crystal	space group	case	method	remark	result
interstitial Li in amorphous SnO2	-	midgap Fermi level	PBEsol on r²SCAN geometries	not checked against measurements; a learned potential made the glass	most stable charge state 1 e
free pair of neutral zinc and cesium atoms	-	head-on impact, CM-frame energies, lowest electronic state obtained	scalar-relativistic LDA	not checked against measurements	distance of closest approach (at 1000 eV) 0.649 Å; distance of closest approach (at 3000 eV) 0.462 Å
monoclinic HfO2	P21/c	F on O's site next to a vacancy of O, on the O site with 4 Hf neighbours at a mean 2.20 Å and the O site with 3 Hf neighbours at a mean 2.08 Å, net spin 0 μB at charge +1 and 1 μB at charge 0	DFT (r2SCAN)	the host also self-traps holes; such energies were too low in their lab check	vertical emission energy if radiative (hole capture at charge 0) 3.36 eV
Mo(N(CH3)2)4 adsorbed on Mo(110) precovered with 4.6 O per nm²	-	surface cell area 1.75 nm²	optB88-vdW//rev-vdW-DF2	the same calculation in rev-vdW-DF2 missed its lab check on clean surfaces; an adsorbed state may be short-lived	change in adsorption energy from the clean surface (positive if weaker) 0.39 eV
InGaZnO4	P2/m	Hf on In's site next to interstitial O, Ga and Zn ordered in rows, charge 0, spin 1/2, on the In site with 6 O at a mean 2.19 Å, about Cs symmetry, nucleus: O with 1 Zn at 1.98 Å and 3 In at 2.09 to 2.21 Å, 2.51 Å from the atom with the most spin, mean of 2 alike	r²SCAN on HSE06 geometries	this charge is never the stable one; in a test radical the isotropic part was over 25% off the all-electron value	isotropic ¹⁷O hyperfine coupling a -16.3 MHz; axial ¹⁷O hyperfine coupling b (A∥ = a + 2b) -5.85 MHz
ZnF2(110)	-	reaction Zn(C2H5)* + F* + C2H6(g) → Zn(C2H5)2* + HF(g) at a top Zn atom (originally bonded to 5 F), 1.65 nm² cell	r²SCAN+rVV10	not checked against measurements; a state may be metastable	reaction energy of the ligand's uptake 3.16 eV
single adatom of Ru on Cu(111) with one quarter of its top-layer sites taken by Ag	-	-	r²SCAN+rVV10	the added element's arrangement is assumed	energy change on exchange with a surface atom -0.680 eV
TaN	P-6m2	vacancy-mediated migration of Ag, on the N sublattice, in a pair with one N vacancy	optB86b-vdW on r²SCAN geometries	the same calculation in r2SCAN missed its lab check; may not be converged with the cell's size; an upper bound	activation energy of diffusion at a fixed vacancy concentration 2.56 eV